Relaxed structures from a DFT study of the gas-phase abstraction Ru(C6H6)(chd) + F → Ru(cyclo[CH2CHCHCHCHCH])(C6H6) + HF; chd: 1,3-cyclohexadiene

They can include metastable forms and fragments. Learned potentials proposed many of the starting structures.

The products' complex (12 C, 1 F, 14 H and 1 Ru atoms, doublet), relaxed in ωB97X-D3(BJ):
28
pbc="F F F"
Ru 0.252 0.442 0.048
C 0.878 -0.912 1.606
H 1.912 -0.951 1.956
C -0.029 0.068 2.107
H 0.297 0.838 2.812
C -1.315 0.075 1.478
H -1.988 0.898 1.745
C -2.009 -1.246 1.166
H -2.764 -1.086 0.378
H -2.566 -1.627 2.047
C -1.004 -2.268 0.702
H -1.354 -3.185 0.219
H -0.184 -2.02 -1.391
C 0.333 -2.063 0.887
H 1.049 -2.804 0.512
C 0.003 2.54 -0.49
H -0.562 3.296 0.058
C 1.386 2.351 -0.22
H 1.886 2.959 0.536
C 2.088 1.31 -0.877
H 3.131 1.111 -0.624
C 1.423 0.49 -1.833
H 1.953 -0.336 -2.31
C 0.066 0.745 -2.176
H -0.437 0.109 -2.906
C -0.651 1.749 -1.486
H -1.712 1.901 -1.689
F -0.08 -2.385 -2.256

The reactants' complex (12 C, 1 F, 14 H and 1 Ru atoms, doublet), relaxed in ωB97X-D3(BJ):
28
pbc="F F F"
Ru -0.277 -0.158 0.028
C 1.269 -1.301 0.89
H 2.297 -1.292 0.519
C 0.803 -0.342 1.827
H 1.453 0.446 2.216
C -0.621 -0.383 2.051
H -1.046 0.465 2.603
C -1.315 -1.721 2.277
H -2.401 -1.575 2.169
H -1.144 -2.057 3.315
C -0.811 -2.762 1.257
H -0.377 -3.645 1.76
H -1.646 -3.13 0.641
C 0.231 -2.135 0.337
H 0.512 -2.74 -0.535
C 0.877 0.899 -2.608
H 1.242 0.152 -3.318
C -0.247 1.666 -2.913
H -0.778 1.505 -3.854
C -0.716 2.617 -2.003
H -1.613 3.196 -2.234
C -0.063 2.804 -0.784
H -0.433 3.544 -0.07
C 1.079 2.047 -0.473
H 1.626 2.236 0.453
C 1.552 1.089 -1.39
H 2.468 0.534 -1.179
F -1.921 0.04 -0.982
